DFT results

[r²SCAN+D3(BJ)] TiWPt2Si4 (P4/mmm), Ta dopant on a Ti site, 1/4 substitution: energy of substitution = 0.82 eV
[mBJ] BaSiS3 (C2/m): calculated band gap = 3.81 eV
[r2SCAN] Zr4In2N (I41/amd), Ta substituting for Zr (14-fold site), 1 in 16: average DOS within approximately ±0.4 eV of the Fermi level = 0.558 states/eV per atom
[PBEsol] La2RhBi4 (P-4m2), Pb dopant on a Bi site (site 2 of 3), 1/16 substitution: energy of substitution = 0.36 eV